Calculated properties

Q: What does SevenNet-l3i5 (machine-learned potential) give for orthorhombic ordered TiBr2.5Cl0.5 (Amm2) (remark: doubtful: it includes the strain energy of another functional's geometry)?
A: The formation energy is -1.4 eV per atom.

Q: What does PET-OMat-S (machine-learned potential) give for LaNiSb (P63/mmc)?
A: The formation energy is -0.9 eV per atom.

Q: What does GAM give for A15 Ti3Ir (Pm-3n)?
A: The formation energy is -0.4 eV per atom.

Q: What does hybrid DFT (HSE06) give for orthorhombic RuCo3Ni2 (Amm2) (remark: doubtful: it includes the strain energy of another functional's geometry)?
A: The formation energy is 0.1 eV per atom.

Task: estimate the DFT (r2SCAN) result for Sn5Cd2Se3Te4 (Imm2) (remark: doubtful: it includes the strain energy of another functional's geometry).
Answer: formation energy -0.3 eV per atom

Task: estimate the hybrid DFT (HSE06) result for tetragonal Pb4CdS5 (I4).
Answer: formation energy -0.6 eV per atom

Task: estimate the r²SCAN+rVV10 result for tetragonal Zr3Ni4 (I4/mmm).
Answer: formation energy -0.3 eV per atom

Q: What does hybrid DFT (HSE06) give for LaAu4In2 (I4/mmm)?
A: The formation energy is -0.6 eV per atom.

Q: What does hybrid DFT (HSE06) give for cubic Ta7Ge (Pm-3)?
A: The formation energy is -0.2 eV per atom.

Task: estimate the MACE-MPA-0 (machine-learned potential) result for tetragonal Pt4Pd4Ga (I4/mmm).
Answer: formation energy -0.2 eV per atom

Task: estimate the TM result for trigonal Mg4Cd2STe5 (P3m1) (remark: doubtful: it includes the strain energy of another functional's geometry).
Answer: formation energy -0.7 eV per atom

Task: estimate the SCAN+rVV10 result for rhombohedral ScInS2 (R-3m).
Answer: formation energy -1.5 eV per atom